Calculated properties

Within r²SCAN, GeLa2N (Cmcm) is found to have an ε2^inter(0.5 eV) of 18, an ε2^inter(0.75 eV) of 18, an ε2^inter(1 eV) of 19, an ε2^inter(1.25 eV) of 20, an ε2^inter(1.5 eV) of 13 and an ε2^inter(2 eV) of 11. Within r²SCAN, Pd2SnSr (Pnma) is found to have an ε2^inter(3 eV) of 8.3 and an ε2^inter(5 eV) of 4.5. YPtAuGa2 (P4/nmm) was studied in r²SCAN, where its ε2^inter(3 eV) equals 8.3 and its ε2^inter(5 eV) equals 7.3. Ti3Rh5Pd (P63/mcm) was studied in r²SCAN, where its ε2^inter(3 eV) equals 34 and its ε2^inter(5 eV) equals 8.3. Cr4FeNiS8 (F-43m) was studied in r²SCAN, where its ε2^inter(0.5 eV) equals 26, its ε2^inter(0.75 eV) equals 22, its ε2^inter(1 eV) equals 8.5, its ε2^inter(1.25 eV) equals 7.0, its ε2^inter(1.5 eV) equals 4.6 and its ε2^inter(2 eV) equals 8.1. Within r²SCAN, MgPtAuIn (P4mm) is found to have an ε2^inter(3 eV) of 8.7 and an ε2^inter(5 eV) of 5.1. Sr6PtAg5 (Cmmm) was studied in r²SCAN, where its ε2^inter(0.5 eV) equals 15, its ε2^inter(0.75 eV) equals 4.7, its ε2^inter(1 eV) equals 2.4, its ε2^inter(1.25 eV) equals 2.8, its ε2^inter(1.5 eV) equals 5.6 and its ε2^inter(2 eV) equals 11. Within r²SCAN, As2NRh2Sr2 (C2/m) is found to have an ε2^inter(0.5 eV) of 37, an ε2^inter(0.75 eV) of 27, an ε2^inter(1 eV) of 24, an ε2^inter(1.25 eV) of 19, an ε2^inter(1.5 eV) of 16 and an ε2^inter(2 eV) of 9.3.